Simulation summary

ωB97X-D3(BJ) gives the gas-phase ligand exchange ScCp3 + AlH3 → ScHCp2 + AlH2Cp a new Sc–H bond length in the first product of 1.82 angstrom, a Mayer bond order (MBO) of the newly formed Sc–H bond in the first product of 0.96, a Hirshfeld charge of Sc in the first product of 0.40 e, a distance between the newly bonded Al and C atoms in the second product of 2.23 angstrom, a Mayer bond index for the Al-C bond formed in the second product of 1.88 and a net charge on Al in the second product from Hirshfeld population analysis of 0.40 e.
ωB97X-D3(BJ) predicts that the metathesis reaction ScBr3 + BH3 → ScHBr2 + BH2Br in the gas phase has a new Sc–H bond length in the first product of 1.78 angstrom, a Mayer bond order (MBO) of the newly formed Sc–H bond in the first product of 0.97, a Hirshfeld charge of Sc in the first product of 0.65 e, a distance between the newly bonded B and Br atoms in the second product of 1.89 angstrom, a Mayer bond index for the B-Br bond formed in the second product of 1.34 and a net charge on B in the second product from Hirshfeld population analysis of 0.15 e.